tetragonal ordered Cd<sub>0.5</sub>Hg<sub>0.5</sub>S [I-42d, tetragonal], (100) plane strained biaxially by +1.5%, remaining dimensions unchanged / PBEsol (remark: without LO-TO splitting) / top optical phonon: 271 cm-1
In2BAlSb4 [Pm] / PET-MAD-S 1.6 (machine-learned potential) / lowest optical phonon at the zone centre (negative if imaginary): 29.74 cm⁻¹
Na2TiCrSe4 [P2/m] / HSE06 / volume: 21.4 Å³/atom
rhombohedral Bi1 K1 Se1 Te1 [R3m, rhombohedral] / HSE06 / energy of formation: -0.76 eV/atom
MoNi2Cu [P4/mmm] / PBEsol / density of states within about 0.2 eV of the Fermi level: 0.722 states/eV per atom / shear modulus (Hill average): 85.07 GPa / Young's modulus (Hill average): 226.4 GPa / elastic constant C11: 356.9 GPa / elastic constant C12: 117.6 GPa / elastic constant C13: 201.1 GPa
Mo3B4 [Immm], on the lattice of Ta3B4 / LAK / density of states within about 0.2 eV of the Fermi level: 0.464 states/eV per atom
cubic Al3 Rh1 [Pm-3n, cubic] / SevenNet-0 (machine-learned potential) (remark: without LO-TO splitting) / top optical phonon: 523 cm-1
Mg2IrAl3 [R-3m] / M06-SX / computed band gap: 0.00 eV